DFT results

We ran r2SCAN on a (100) slab of tetragonal Ba3CdZnSc2As2O5 (I-4m2, No. 119) and found that its surface energy is 0.9 J/m².
We ran r2SCAN on the (100) surface of CdHf2O5 (Cmcm) and found that its surface energy is 1.0 J/m².
We ran r2SCAN on the (100) surface of Zn4Ge5As6Te (F-43m) and found that its surface energy is 0.8 J/m².
When a (0001) slab of rhombohedral NiTh2SnF4 (R3m, No. 160) (spin polarisation off) is calculated with r2SCAN, the surface energy is 0.6 J/m².
When the (100) surface of Ta20Os7Au3 (Amm2) is calculated with r2SCAN, the surface energy is 2.9 J/m².
When ZrO2 (amorphous) is measured, the mean surface energy is 0.7 J/m² (surface enthalpy, derived from experimental data). When a (110) slab of fluorite zirconia is calculated with r2SCAN (remark: perhaps lowered by a distortion), the surface energy is 1.3 J/m².
We ran r2SCAN on the (103) surface of PtAuZnGa3 (P4/nmm) and found that its surface energy is 0.9 J/m².
We ran r2SCAN on a (110) slab of orthorhombic Bi2MoO6 (Cmce, No. 64) (remark: perhaps lowered by a distortion) and found that its surface energy is 0.6 J/m².
In experiments on SiO2 (amorphous), the mean surface energy is 0.259 J/m² (296 K, heat of solution). We ran r2SCAN on a (110) slab of cubic silica (I-43m, No. 217) and found that its surface energy is 1.5 J/m².
When a (11-22) slab of hexagonal pentaniobium trisilicide (P63/mcm, No. 193) is calculated with r2SCAN, the surface energy is 2.1 J/m².
We ran r2SCAN on a (1-11) slab of triclinic Rb2Se2O7 (P1, No. 1) and found that its surface energy is 0.2 J/m².
We ran r2SCAN on a (101) slab of orthorhombic MnFeCo2Al4 (Imm2, No. 44) and found that its surface energy is 2.0 J/m².
We ran r2SCAN on the (100) surface of Mn2FeCuN (P4/mmm) and found that its surface energy is 1.5 J/m².
We ran PBEsol on a (001) slab of tetragonal Li2SrNiCuN2 (I-4m2, No. 119) (spin polarisation off) and found that its surface energy is 0.5 J/m².
When a (111) slab of orthorhombic OsGaAl (Fdd2, No. 43) is calculated with r2SCAN (remark: may be polar), the surface energy is 2.1 J/m².
We ran r2SCAN+rVV10 on a (11-2) slab of monoclinic LaTh2Sb3Te (Cc, No. 9) and found that its surface energy is 1.0 J/m².
When a (10-11) slab of rhombohedral Fe7Al (R-3m, No. 166) is calculated with r2SCAN, the surface energy is 2.1 J/m².
We ran r2SCAN on a (10-10) slab of hexagonal MoRe3C2 (P-6m2, No. 187) and found that its surface energy is 3.5 J/m².
When the (110) surface of Ca5PtSi2 (I4/mcm) is calculated with PBEsol, the surface energy is 0.7 J/m².
When the (150) surface of Ti2O3 (Immm) is calculated with r2SCAN, the surface energy is 1.2 J/m².
When a (100) slab of cubic La3AlO (Pm-3m, No. 221) is calculated with r2SCAN+rVV10, the surface energy is 1.1 J/m².
When a (110) slab of tetragonal VMn4H5 (I4/m, No. 87) is calculated with r2SCAN, the surface energy is 1.1 J/m².
We ran r2SCAN on a (20-21) slab of hexagonal Sc2BiTe (P63/mmc, No. 194) and found that its surface energy is 0.7 J/m².
We ran r2SCAN on a (321) slab of cubic Ta6ReAu (Pm-3, No. 200) and found that its surface energy is 3.0 J/m².